Compound; System; Theory; Remark; ¹⁷O quadrupolar coupling constant C_Q [MHz]
a-InGaZnO4 model prepared by cooling at 270 K/ps; "O atom (bonded to 1 In and 3 Zn; 2.90 Å from the defect) at interstitial H (charge -1; as H on metal; nearest metals Zn at 1.7 Å, In at 1.9 Å, Zn at 2.6 Å, Ga at 2.8 Å and Ga at 3.0 Å)"; HSE06 on r²SCAN geometries; "such values missed their lab check; a learned potential made the glass; usually not the lowest form at this charge"; -2.37